Simulation summary

At the PBEsol ΔSCF on r²SCAN geometries level, Ca(In) in c-indium(III) oxide (charge -1, on the In site with 6 O at 2.18 Å, atom: O with 3 In at 2.09 to 2.20 Å and 1 Ca at 2.31 Å, 2.3 Å from the defect) (remark: such values missed their lab check) shows an O 1s core-level shift relative to the perfect crystal of -0.65 eV.
At the DD-r²SCAN level, Na on C's site in C (Fd-3m) (in its lowest form at each charge) (remark: the spin is unsure) shows a (+1/0) thermodynamic transition level above the valence band edge of 1.75 eV, a pressure coefficient of ε(+1/0) − EV of -1 meV/GPa and a pressure coefficient of EC − ε(+1/0) of 6 meV/GPa.